First-principles data

1. Ni₂B (space group Pnma), (001)-oriented surface, d_slab = 9.3 Å: DFT (r2SCAN) ⟨dNN⟩ 2.025 angstrom, distance between the top and bottom atomic planes of the slab 8.091 angstrom, smallest interatomic separation 1.988 angstrom
2. Zr₆N₅ (space group C2/m), C_N defect (site 1 of 3), site fraction 1/15: HSE12s DOS near EF (about ±0.4 eV) 0.303 states/eV per atom
3. K3Na3Bi2 (space group P3m1), Rb substituting for K (next to 4 Bi, 1 K and 6 Na), 1 in 12: DFT (r2SCAN) substitutional energy 0.16 eV
4. Ga₆Te₃Se₂S (space group Cm), neutral v_Se defect (site 2 of 2), 36 atoms per supercell: r2SCAN+D3(BJ) theoretical width of the largest electronic gap close to EF 0.362 eV, theoretical energy of the lowest unoccupied state relative to the highest occupied state 0.362 eV
5. CaAl2S4 (space group I422), Ba substituting for Ca, 1 in 4: BLYP substitutional energy -0.75 eV
6. LaAg2Zn (space group R-3m): optPBE-vdW (remark: doubtful: it includes the strain energy of another functional's geometry) E_f -0.25 eV per atom
7. FeCo₅Zn₂ (space group I4/mmm), (100)-oriented surface, d_slab = 9.8 Å: PET-OMat-S (machine-learned potential) surface energy γ 1.95 J/m2
8. Hf4Ir3Zn (space group I4/mmm), neutral Hf-on-Zn antisite, 32-atom cell: DFT-PBEsol DOS near EF (about ±0.4 eV) 0.683 states/eV per atom